UV2O6 [P-31m], (11-20) face, 4.9 Å thick layer by DFT (r2SCAN) → maximum local spin moment 1.539 μB
chalcopyrite zinc tin arsenide [I-42d], Ta_Sn, 1 of 8 replaced by AM05 → net spin magnetisation per cell 0.926 μB, maximum local spin moment 0.452 μB
HgZn2S3 [P21], Li substituting for Hg, 1 in 4 by DFT (LDA) → calculated width of the largest electronic gap close to E_F 1.125 eV, calculated HOMO-LUMO energy gap ΔE_HL 0.000 eV
La4AsPTe2 [Pmm2] by DFT (r2SCAN) → density of electronic states g(E) within roughly 0.4 eV on either side of the Fermi level 0.414 states/eV per atom, modulus of rigidity (Hill average) 35.75 GPa, VRH-averaged elastic modulus E 90.32 GPa, La2AsTe–La2PTe mixing energy (Pmmn endmembers as reference) 1.667 meV per atom, ν_VRH 0.263, longitudinal wave velocity of the polycrystalline aggregate 4.292 km s⁻¹
Hf2Nb3C5 [C2/m], Ti substituting for Nb (site 1 of 2), 1 in 9 by hybrid DFT (HSE06) → energy of substitution -0.5 eV
Ir6Zn5Ge [Cmmm], (010) face, 6.4 Å thick layer by DFT (r2SCAN) → density of electronic states g(E) within roughly 0.2 eV on either side of the Fermi level 0.641 states/eV per atom
ScHfN2 [P4/mmm] by DFT (r2SCAN) → mean atomic volume 11 Å³/atom
ScFe4P2 [P4_2/mnm] by hybrid DFT (HSE06) → density of electronic states g(E) within roughly 0.4 eV on either side of the Fermi level 0.297 states/eV per atom, spin polarisation near the Fermi level -44.79 %, maximum local spin moment 2.740 μB